## InPt9Ni3Hf3 (space group P-6m2, No. 187)
r²SCAN results
remark: the magnetic order is undecided
net moment: 0.05 μB per atom